{"compound": "aqueous Si-N scission with the HF/H3O⁺ pair as the etchant (SiF3-NHCH3 cluster for SiCN)", "system": "explicit solvation by 3 extra waters, 1 molar etchant in preassociated form, associative channel", "method": "ωB97M-V/SMD//B3LYP-D4", "remark": "this method missed its lab check; no saddle was found, so a constrained structure stands in for it; in ωB97M-V/SMD it lies below a neighboring minimum, so is no barrier from that side", "first transition-state free energy referenced to the reactants at infinite separation (silicon–oxygen bond formation, 25 °C) [kJ/mol]": 32.1}